Computed values

Formula	Symmetry	System	experiment	Theory	Result
orthorhombic AsNbPTa(010) surface	Imm2	10.2-Å-thick slab	-	PBEsol	density of states within about 0.2 eV of the Fermi level 0.542 states/eV per atom
monoclinic BrCdCl	Cm	-	-	PBE+D3(BJ)	density 4.621 g/cm³; mean distance to the nearest neighbour 2.697 Å; lattice constant a 6.802 Å; lattice constant b 11.77 Å; lattice constant c 6.576 Å; β of the conventional cell 111.1 °
orthorhombic GaNi2Sb(100) surface	Pmn21	7.3-Å-thick slab	-	PBE	density of states within about 0.2 eV of the Fermi level 0.748 states/eV per atom
Sr2CaGa3Ge3H3	R3	-	-	PBEsol	volume 18.0 Å³ per atom
rhombohedral BrKO3(11-20) surface	R3m	5.9-Å-thick slab	-	HSEsol	electron affinity 1.71 eV
rock-salt SrO	Fm-3m	(001) surface, 7.7 Å film	bulk SrO (Fm-3m): band gap 5.7 eV	PBEsol	computed band gap 2.47 eV
monoclinic MoSe4Ta	Cm	-	-	PBE+D3(BJ)	density of states at the Fermi level 0.534 states/eV per atom
cubic Pa3Sb4	I-43d	protactinium-site lanthanum (LaPa), on 1 of 12 sublattice sites	-	PBEsol	substitution energy -1.35 eV